Calculated properties

hybrid DFT (HSE06) run on MgZn7O8 in R3m, rhombohedral, neutral point defect V_O (site 2 of 8), periodic cell with 48 atoms finished: average outward displacement of the defect's nearest neighbors = -0.163 Å, largest host-atom relaxation distance = 0.231 Å
DFT (PBEsol) run on Zr2FeIn in P4/mmm, tetragonal, (110) facet, 4.4 Å thick film finished: mean nearest-neighbour (NN) spacing = 2.606 Å, separation of the film's two opposite outermost atomic planes = 2.223 Å, shortest interatomic distance = 2.433 Å
hybrid DFT (HSE06) run on YCu3Ga2 in P63/mmc, hexagonal (remark: doubtful: it includes the strain energy of another functional's geometry) finished: enthalpy of formation = -0.4 eV/atom
DFT (LDA) run on Sc2Co2Si in Immm, (100) surface, 5.6 Å film (remark: doubtful: it includes the strain energy of another functional's geometry) finished: surface energy σ = 2.1 J/m^2
hybrid DFT (HSE06) run on Mg2Nb2O7 in P-1, neutral O vacancy (site 5 of 7), 44-atom cell finished: calculated largest gap near E_F = 2.923 eV, calculated gap between the highest occupied and lowest unoccupied levels = 2.069 eV
hybrid DFT (HSE06) run on YScO4 in Cm, monoclinic, (010) facet, 8.9 Å thick film finished: surface energy σ = 1.3 J/m^2
DFT (r2SCAN) run on Zr2TiGa2 in C2/m, Nb substituting for Ti, 1 in 7 finished: cell parameter a = 6.986 Å, unit-cell edge length b = 8.377 Å, cell length c = 3.917 Å, average distance from the dopant site to its 4 nearest neighbors = 2.599 Å, per-atom volume change ΔV/V_0 = 0.081 %
DFT (PBEsol) run on MnCo5 in P4/mmm, tetragonal, (101) facet, 4.7 Å thick film finished: mean nearest-neighbour (NN) spacing = 2.320 Å, separation of the film's two opposite outermost atomic planes = 4.262 Å, shortest interatomic distance = 2.214 Å
hybrid DFT (HSE06) run on WSi2C3 in Imm2, orthorhombic, (100) facet, 9.1 Å thick film (remark: doubtful: it includes the strain energy of another functional's geometry) finished: surface energy σ = 1.9 J/m^2
DFT (r2SCAN) run on Ti4Mo in P21/m, monoclinic, (100) facet, 8.9 Å thick film finished: density of states N(E) averaged over approximately E_F ± 0.2 eV = 1.356 states/eV per atom
DFT (LDA) run on Cd4Hg2S3Se3 in Pmm2, orthorhombic, neutral point defect Hg_i, 24 atoms per supercell, pure elements as reference (remark: doubtful: it includes the strain energy of another functional's geometry) finished: formation energy = 1.5 eV
DFT (r2SCAN) run on AgCu5P in P4/mmm, neutral Ag-on-Cu antisite (12-fold site), 28-atom cell finished: density of states N(E) averaged over approximately E_F ± 0.4 eV = 0.319 states/eV per atom